Simulation summary

## K₂ZnS₂ (No. 72)
r²SCAN+rVV10 results
magnetic moment per atom: 0.00 μB/atom

## BaHo₂PdO₅ (No. 127)
PBE results
remark: 4f moments left out
magnetic moment per atom: 0.00 μB/atom

## SrLaO₂Br (No. 65)
r²SCAN+D3 results
magnetic moment per atom: 0.00 μB/atom

## MnRuCl6 (C2/c)
r²SCAN+rVV10 results
magnetic moment per atom: 0.38 μB/atom

## Sc₆Hg₂B (No. 164)
r2SCAN results
magnetic moment per atom: 0.08 μB/atom

## LiOH·4H2O (Cm)
r²SCAN+D4 results
magnetic moment per atom: 0.00 μB/atom

## hexagonal lanthanum oxysulfide (No. 164)
PBE results
magnetic moment per atom: 0.00 μB/atom

## TaCoB (No. 189)
PBE results
magnetic moment per atom: 0.00 μB/atom